SrRhPdGe2 (space group No. 129) by DFT (r2SCAN) → electronic density of states at the Fermi level N(EF) 0.35 per eV per atom
La3CoGaS7 (space group No. 173) by DFT (r2SCAN) → electron density-of-states effective mass 10 m₀, effective density of states in the conduction band at 300 K 8.2e+20 cm⁻³, gap to the next-higher conduction band in the same spin channel 0.00 eV, effective mass (holes) 3.8 m₀, valence-band density-of-states effective mass 3.1 m₀, effective valence band density of states (300 K) 1.4e+20 cm⁻³